| formula | space group | method | n(C 2p) per atom summed over filled states | occupied C 2p band center relative to the valence band maximum [eV] | n(S 3p) per atom summed over filled states | occupied S 3p band center relative to the valence band maximum [eV] |
|---|---|---|---|---|---|---|
| C$_{12}$H$_{16}$AuNS | #2 | r²SCAN+rVV10 | 2.9 | -5.23 | 4.4 | -2.44 |